reaction MoH2Cp2(g) + 6 O3(g) → Mo(s) + 8 CO2(g) + 2 CO(g) + 6 H2(g) by rev-vdW-DF2 (remark: this method missed its lab check, putting depositions too far uphill) → ZPE-uncorrected reaction energy (electronic energies only) -41.95 eV, free energy of reaction, ΔG_r, at 200 °C and a partial pressure of 1 bar for each gas -48.34 eV, free energy of reaction, ΔG_r, at 300 °C and a partial pressure of 1 bar for each gas -49.52 eV, free energy of reaction, ΔG_r, at 400 °C and a partial pressure of 1 bar for each gas -50.70 eV
reaction Ru(C6H6)(chd)(g) + 24 N2O(g) → Ru(s) + 12 CO2(g) + 7 H2(g) + 24 N2(g), chd: 1,3-cyclohexadiene by RPBE//rev-vdW-DF2 (remark: this method missed its lab check, putting depositions too far uphill) → ZPE-uncorrected reaction energy (electronic energies only) -57.24 eV, free energy of reaction, ΔG_r, at 200 °C and a partial pressure of 1 bar for each gas -71.66 eV, free energy of reaction, ΔG_r, at 300 °C and a partial pressure of 1 bar for each gas -74.20 eV, free energy of reaction, ΔG_r, at 400 °C and a partial pressure of 1 bar for each gas -76.79 eV
reaction Ir(cod)Cp(g) + 13/2 N2H4(g) → Ir(s) + 13 HCN(g) + 15 H2(g), cod: 1,5-cyclooctadiene by r2SCAN+rVV10//rev-vdW-DF2 (remark: this method missed its lab check, putting depositions too far uphill) → ZPE-uncorrected reaction energy (electronic energies only) 17.24 eV, free energy of reaction, ΔG_r, at 200 °C and a partial pressure of 1 bar for each gas -0.91 eV, free energy of reaction, ΔG_r, at 300 °C and a partial pressure of 1 bar for each gas -3.83 eV, free energy of reaction, ΔG_r, at 400 °C and a partial pressure of 1 bar for each gas -6.80 eV
overall reaction Rh(CH2CHCH2)(CO)2(g) + (1/4) O2(g) → Rh(s) + (5/6) CH3CHCH2(g) + (5/2) CO(g) by r2SCAN+rVV10//rev-vdW-DF2 (remark: this method missed its lab check, putting depositions too far uphill) → ZPE-uncorrected reaction energy (electronic energies only) 0.46 eV, free energy of reaction, ΔG_r, at 200 °C and a partial pressure of 1 bar for each gas -1.08 eV, free energy of reaction, ΔG_r, at 300 °C and a partial pressure of 1 bar for each gas -1.37 eV, free energy of reaction, ΔG_r, at 400 °C and a partial pressure of 1 bar for each gas -1.66 eV